compound & space group & case & method & mean lattice thermal conductivity at 300 K by the Boltzmann equation in r2SCAN, with one element's mass changed [W/(m K)] & lattice thermal conductivity in its best direction at 300 K by the Boltzmann equation in r2SCAN, with one element's mass changed [W/(m K)] & lattice thermal conductivity in its worst direction at 300 K by the Boltzmann equation in r2SCAN, with one element's mass changed [W/(m K)] & ratio of the best direction's lattice thermal conductivity to the worst's at 300 K by the Boltzmann equation in r2SCAN, with one element's mass changed & mean lattice thermal conductivity with one isotope of each element at 300 K by the Boltzmann equation in r2SCAN, with one element's mass changed [W/(m K)] & mean width of the phonons, as a share of their frequency, at 300 K by the Boltzmann equation in r2SCAN, with one element's mass changed [%] \\
\hline
cubic spinel zinc germanate & - & temperature: 300, mass of: Zn, mass: 24.3 & Boltzmann equation in r2SCAN, with Zn's mass set to 24.3 & 14.50 & 14.50 & 14.50 & 1.00 & 14.75 & 1.93 \\
wurtzite AlN & P63mc & temperature: 300, grain: 20, mass of: Al, mass: 63.2 & Boltzmann equation in r2SCAN+rVV10, with Al's mass set to 63.2 & 301.89 & 310.77 & 284.15 & 1.09 & 302.16 & 0.27 \\